According to PBEsol on r2SCAN geometries, Al_Ta in Ta2N (P-31m) (chemical-potential range limited by precipitation of the pure elements or by vacancies forming spontaneously, without other compounds as competing phases) (remark: not checked against measurements) has a solution energy (Ta-rich, Al from bulk Al) of 1.37 eV and a solution energy (N-rich, Al from bulk Al) of -0.21 eV.
According to PBEsol ΔSCF on r2SCAN+rVV10 geometries, a Cl atom (in Cl3Hf; bonded to Hf, and to Ga of the surface; one of 2 alike) of the adsorbed product of the step HfCl4 → HfCl3* + Cl* on bare GaN(10-10) (coverage 1.01 per nm²) (remark: not checked against measurements; the product may have lower forms) has a core-level Cl 2p3/2 binding-energy shift (relative to Cl bonded to Hf in gaseous HfCl4) of -1.82 eV.